Within r²SCAN+U, Ac1 K2 O6 Pu1 [P2$_{1}$/c] is found to have a mean Bader basin volume (K) of 19.2 Å³, a mean Bader basin volume (Ac) of 22.0 Å³, a mean Bader basin volume (Pu) of 13.0 Å³ and a mean Bader basin volume (O) of 16.3 Å³.
Within r2SCAN, In1 La2 Ni3 Si4 [P$\bar{4}$m2] is found to have a mean Bader basin volume (La) of 20.3 Å³, a mean Bader basin volume (Ni) of 15.1 Å³, a mean Bader basin volume (In) of 18.8 Å³ and a mean Bader basin volume (Si) of 17.2 Å³.
RbBe4P3 [P4/mmm] was studied in r2SCAN, where its mean Bader basin volume (Rb) equals 25.2 Å³, its mean Bader basin volume (Be) equals 2.2 Å³ and its mean Bader basin volume (P) equals 32.1 Å³.
Within r2SCAN, In1 Rh2 Zr1 [I4/mmm] is found to have a mean Bader basin volume (Rh) of 19.3 Å³, a mean Bader basin volume (Zr) of 12.8 Å³ and a mean Bader basin volume (In) of 16.0 Å³.
Within r²SCAN+rVV10, Cs1 Np1 Pd1 Te3 [P2$_{1}$/m] is found to have a mean Bader basin volume (Cs) of 38.8 Å³, a mean Bader basin volume (Pd) of 21.4 Å³, a mean Bader basin volume (Np) of 22.5 Å³ and a mean Bader basin volume (Te) of 42.7 Å³.
Within r2SCAN, In1 Pt2 Zn1 [I4/mmm] is found to have a mean Bader basin volume (Pt) of 19.3 Å³, a mean Bader basin volume (Zn) of 11.1 Å³ and a mean Bader basin volume (In) of 13.8 Å³.
Within r2SCAN, Hf3 Na2 O8 Pb1 [R3m] is found to have a mean Bader basin volume (Na) of 9.3 Å³, a mean Bader basin volume (Pb) of 27.2 Å³, a mean Bader basin volume (Hf) of 10.2 Å³ and a mean Bader basin volume (O) of 16.5 Å³.
Within r2SCAN, Zr2MoIn [P4/mmm] is found to have a mean Bader basin volume (Zr) of 16.1 Å³, a mean Bader basin volume (Mo) of 23.6 Å³ and a mean Bader basin volume (In) of 26.0 Å³.
Be2 Eu2 Ge1 O7 [P$\bar{4}$2$_{1}$m] was studied in r2SCAN, where its mean Bader basin volume (Eu) equals 14.9 Å³, its mean Bader basin volume (Be) equals 1.4 Å³, its mean Bader basin volume (Ge) equals 7.2 Å³ and its mean Bader basin volume (O) equals 13.8 Å³.
O4 Pa1 Rb2 [I4/mmm] was studied in r2SCAN, where its mean Bader basin volume (Rb) equals 26.3 Å³, its mean Bader basin volume (Pa) equals 15.2 Å³ and its mean Bader basin volume (O) equals 17.0 Å³.
Cs1 I1 Mn1 O6 [P312] was studied in r2SCAN, where its mean Bader basin volume (Cs) equals 36.9 Å³, its mean Bader basin volume (Mn) equals 6.8 Å³, its mean Bader basin volume (I) equals 8.7 Å³ and its mean Bader basin volume (O) equals 15.0 Å³.
Within r²SCAN+U, SrLaCoMnO6 [Cm] is found to have a mean Bader basin volume (Sr) of 14.9 Å³, a mean Bader basin volume (La) of 17.2 Å³, a mean Bader basin volume (Co) of 7.2 Å³, a mean Bader basin volume (Mn) of 6.5 Å³ and a mean Bader basin volume (O) of 11.5 Å³.
CeMgSn [Pnma] was studied in r2SCAN, where its mean Bader basin volume (Ce) equals 26.4 Å³, its mean Bader basin volume (Mg) equals 8.9 Å³ and its mean Bader basin volume (Sn) equals 47.8 Å³.
Within r2SCAN, Na2 O12 Te4 W1 [C2/c] is found to have a mean Bader basin volume (Na) of 8.5 Å³, a mean Bader basin volume (W) of 9.1 Å³, a mean Bader basin volume (Te) of 17.0 Å³ and a mean Bader basin volume (O) of 14.9 Å³.
Within r²SCAN+rVV10, K3 Sc2 Se6 Y1 [C2/m] is found to have a mean Bader basin volume (K) of 20.9 Å³, a mean Bader basin volume (Y) of 15.1 Å³, a mean Bader basin volume (Sc) of 11.0 Å³ and a mean Bader basin volume (Se) of 36.7 Å³.
Within r²SCAN+U, Sr2HoCu2GaO7 [Ima2] is found to have a mean Bader basin volume (Sr) of 16.3 Å³, a mean Bader basin volume (Ho) of 12.4 Å³, a mean Bader basin volume (Cu) of 9.6 Å³, a mean Bader basin volume (Ga) of 9.6 Å³ and a mean Bader basin volume (O) of 13.4 Å³.
Within r2SCAN, Ni5 Si3 [I4cm] is found to have a mean Bader basin volume (Ni) of 11.5 Å³ and a mean Bader basin volume (Si) of 11.0 Å³.
Pr(NH$_{2}$SO$_{3}$)$_{3}$·2H$_{2}$O [P$\bar{1}$] was studied in r²SCAN+rVV10, where its mean Bader basin volume (Pr) equals 16.4 Å³, its mean Bader basin volume (N) equals 15.1 Å³, its mean Bader basin volume (H) equals 2.6 Å³, its mean Bader basin volume (S) equals 3.9 Å³ and its mean Bader basin volume (O) equals 16.6 Å³.
Within r2SCAN, Ga2 Rh4 Sc1 Zn1 [P4/mmm] is found to have a mean Bader basin volume (Sc) of 9.1 Å³, a mean Bader basin volume (Rh) of 17.2 Å³, a mean Bader basin volume (Zn) of 10.5 Å³ and a mean Bader basin volume (Ga) of 11.9 Å³.
B20 RuSi was studied in r2SCAN, where its mean Bader basin volume (Ru) equals 15.7 Å³ and its mean Bader basin volume (Si) equals 10.3 Å³.
Within r²SCAN+rVV10, At6 Li1 Pa1 [C2] is found to have a mean Bader basin volume (Li) of 4.3 Å³, a mean Bader basin volume (Pa) of 22.1 Å³ and a mean Bader basin volume (At) of 53.0 Å³.
Ni3PtGe4 [Pm] was studied in r2SCAN, where its mean Bader basin volume (Ni) equals 12.0 Å³, its mean Bader basin volume (Pt) equals 19.0 Å³ and its mean Bader basin volume (Ge) equals 14.5 Å³.
Within r2SCAN, Ni1 P8 Ru3 [P2/m] is found to have a mean Bader basin volume (Ni) of 10.3 Å³, a mean Bader basin volume (Ru) of 14.1 Å³ and a mean Bader basin volume (P) of 15.0 Å³.
Ba1 Ga1 Ir2 P1 [I4mm] was studied in r2SCAN, where its mean Bader basin volume (Ba) equals 25.9 Å³, its mean Bader basin volume (Ir) equals 20.8 Å³, its mean Bader basin volume (Ga) equals 18.6 Å³ and its mean Bader basin volume (P) equals 17.7 Å³.
Within r²SCAN+rVV10, C$_{27}$H$_{26}$O$_{5}$S [P1] is found to have a mean Bader basin volume (C) of 9.7 Å³, a mean Bader basin volume (H) of 6.6 Å³, a mean Bader basin volume (O) of 13.5 Å³ and a mean Bader basin volume (S) of 25.9 Å³.
RaTiSi2O7 [P-1] was studied in r2SCAN, where its mean Bader basin volume (Ra) equals 28.4 Å³, its mean Bader basin volume (Ti) equals 7.4 Å³, its mean Bader basin volume (Si) equals 2.7 Å³ and its mean Bader basin volume (O) equals 15.8 Å³.
Within r²SCAN+rVV10, Cl4 Fr2 I2 Pd1 [I4/mmm] is found to have a mean Bader basin volume (Fr) of 41.0 Å³, a mean Bader basin volume (Pd) of 15.5 Å³, a mean Bader basin volume (I) of 40.6 Å³ and a mean Bader basin volume (Cl) of 29.3 Å³.
Al1 Mg2 Ni2 [C2/c] was studied in r2SCAN, where its mean Bader basin volume (Mg) equals 6.2 Å³, its mean Bader basin volume (Ni) equals 25.7 Å³ and its mean Bader basin volume (Al) equals 12.2 Å³.
Ba2 Ge2 Sr1 Zn2 [R$\bar{3}$m] was studied in r²SCAN+rVV10, where its mean Bader basin volume (Ba) equals 45.2 Å³, its mean Bader basin volume (Sr) equals 20.1 Å³, its mean Bader basin volume (Zn) equals 21.4 Å³ and its mean Bader basin volume (Ge) equals 31.5 Å³.
Ga12 Pd1 Y3 [P4/mmm] was studied in r2SCAN, where its mean Bader basin volume (Y) equals 15.4 Å³, its mean Bader basin volume (Pd) equals 18.4 Å³ and its mean Bader basin volume (Ga) equals 19.2 Å³.
Ga4 Ni3 Rh1 [I4/mmm] was studied in r2SCAN, where its mean Bader basin volume (Ni) equals 12.1 Å³, its mean Bader basin volume (Rh) equals 16.4 Å³ and its mean Bader basin volume (Ga) equals 11.7 Å³.
Within r²SCAN+rVV10, C12H32CuLi2O18 [P1] is found to have a mean Bader basin volume (Li) of 3.0 Å³, a mean Bader basin volume (Cu) of 11.4 Å³, a mean Bader basin volume (H) of 3.7 Å³, a mean Bader basin volume (C) of 6.3 Å³ and a mean Bader basin volume (O) of 16.2 Å³.